We ran revPBE on a Cu(111) slab (12.6 Å slab) and found that its density of states within about 0.2 eV of the Fermi level is 0.323 states/eV per atom.
We ran revPBE on a neutral Si vacancy in TaSiC2 (P63mc) (32-atom cell) and found that its density of states within about 0.4 eV of the Fermi level is 0.348 states/eV per atom.
When cubic ordered Mg₀.₇₅Zn₀.₂₅O (P4̄3m) is calculated with PBE (remark: doubtful: it includes the strain energy of another functional's geometry), the energy of mixing from ZnO and MgO in the F-43m structure is -9.977 meV/atom.
When monoclinic ordered Sn₀.₅Ge₀.₅S₀.₁₂₅Se₀.₆₂₅Te₀.₂₅ (Pm) is calculated with rev-vdW-DF2, the mean electron effective mass is 0.27 electron masses.
When MgZnSi2N4 (Pc) is calculated with PBEsol, the formation energy is -1.09 eV per atom.
When an orthorhombic Cd₃Se₂S(010) slab (Cmc2₁) (3.7 Å slab) is calculated with r2SCAN, the calculated smallest direct gap is 2.221 eV.
When the (100) surface of PNbS4 (I-4) (14.1 Å film) is calculated with PBEsol (remark: doubtful: the cells may differ in a second way, such as a distortion that only some of them made, so their differences needn't come from the stated change), the work function is 5.61 eV.
When neutral interstitial hafnium (Hfᵢ) in tetragonal ordered PbHf₀.₅Ti₀.₅O₃ (P4mm) (vs. pure elements, 30 atoms/cell) is calculated with PBEsol (remark: doubtful: it includes the strain energy of another functional's geometry), the formation energy is 1.92 eV.
When In2Ga2Sb3P (R3m) is calculated with PBE, the formation energy is -0.09 eV per atom.
When a cubic PbGe(110) slab (F4̄3m) (9.1 Å slab) is calculated with PBEsol (remark: doubtful), the density of states within about 0.2 eV of the Fermi level is 0.171 states/eV per atom.
We ran r2SCAN+rVV10 on an isolated sheet of trigonal TiS₂ (P3̄m1) (2-layer) and found that its work function is 5.91 eV.
We ran HSE06@PBE on the (001) surface of anatase HfO2 (I41/amd) (7.8 Å film) and found that its calculated band gap is 5.53 eV. In the lab, bulk HfO2 (phase not stated) shows a band gap of 5.9 eV.
We ran PBEsol on triclinic HfNbTi₂O₈ (P1) (remark: doubtful) and found that its density of states within about 0.4 eV of the Fermi level is 0.296 states/eV per atom.
We ran PBE on a tetragonal CoNiCu(110) slab (I4mm) (5.3 Å slab) and found that its density of states within about 0.2 eV of the Fermi level is 1.217 states/eV per atom, its spin polarisation near the Fermi level is -72.92 % and its largest spin moment on one atom is 1.873 μB.
We ran AM05 on a cubic CoAuCuIn(110) slab (F4̄3m) (4.3 Å slab) (remark: doubtful) and found that its net magnetic moment is 0.33 μB per atom.
When neutral hydrogen at an interstitial site (Hᵢ) in beta-InCl (Cl-rich environment, 24 atoms per supercell) is calculated with PBE (remark: doubtful), the formation energy is 1.21 eV.
When a sheet of NbS2Cl2 (C2/m) (2 layers) is calculated with r2SCAN, the calculated band gap is 1.74 eV. Measurements on bulk NbS2Cl2 (C2/m) find a band gap of 1.89 eV (single crystal, 298 K, indirect, optical absorption).
When a neutral missing gallium atom (v_Ga) in orthorhombic GaAl₂BN₄ (Aem2) (vs. pure elements, 32 atoms/cell) is calculated with PBEsol+D3 (remark: doubtful: it includes the strain energy of another functional's geometry), the formation energy is 6.69 eV.
When bromine substituting for sulfur (Br_S) (next to 3 V) in trigonal ScVS₂Se₂ (P3m1) (on 1 of 8 sublattice sites) is calculated with rev-vdW-DF2, the density of states within about 0.4 eV of the Fermi level is 0.505 states/eV per atom, the spin polarisation near the Fermi level is -14.58 %, the net spin moment of the cell is 2.708 μB and the largest spin moment on one atom is 0.670 μB.
When antimony substituting for selenium (Sb_Se) (site 5 of 7) in triclinic ordered HfS₀.₂₅Se₁.₇₅ (P1) (on 1 of 14 sublattice sites) is calculated with PBE+D3(BJ), the lattice constant a is 3.690 Å, the lattice constant b is 6.407 Å, the lattice constant c is 12.72 Å, the mean distance from the doped site to its 3 nearest neighbours is 2.930 Å and the change in volume per atom is 0.092 %.
We ran PET-OMAD-S (machine-learned potential) on Sb substituting for Cd (site 1 of 2) in Cd2TiSnO6 (R3) (1 in 8) and found that its substitution energy is 0.61 eV.
We ran WC on an isolated sheet of rhombohedral Sb₂Te₃ (R3̄m) (1 layer thick) and found that its ionization potential is 4.95 eV.
When a h-WO₃(112̄0) slab (P6/mmm) (12.3 Å slab) is calculated with PBEsol, the electron affinity is 6.36 eV. Measurements on WO3 (P21/c) find an electron affinity of 6.4 eV.
We ran PBEsol on SnGe2SiO8 (P-1) and found that its mean electron effective mass is 0.26 electron masses.